crystal, space group, system, method, enthalpy of formation [eV/atom]
Mg3Hf2Ta2O2N6H2, R-3m, -, GGA-PBEsol, -1.63
Sc2TaNiOs4B2, P4/mbm, -, r²SCAN, -0.59
Zn2In2NbN5, C2, -, r²SCAN, -0.38
Ru2CuSn, Ama2, -, r²SCAN, 0.03
Mg3VO4, I4_132, -, r²SCAN+U, -2.82
Al2MoO5, C2/m, -, r²SCAN, -2.74
Ti2WO7, P2/c, -, r²SCAN+rVV10, -2.92
Ru4C, P-3m1, -, r²SCAN, 0.17
PtWCl6, P-1, -, HSE06+D3, -0.78
MgGeBi2, R3m, -, r²SCAN+rVV10, -0.02
HfWO5, P2_1/c, non-spin-polarized, r²SCAN+rVV10, -2.96
PtAu2ZrO5, C2, -, r²SCAN, -1.33
Ta19Ir18Cu3, P4/nmm, -, r²SCAN, -0.58
CaZrO, P4/nmm, -, r²SCAN, -1.96
CdGaAsO, P1, -, r²SCAN+rVV10, -0.94
Pb2ZrO5, P21/c, -, r²SCAN+rVV10, -2.09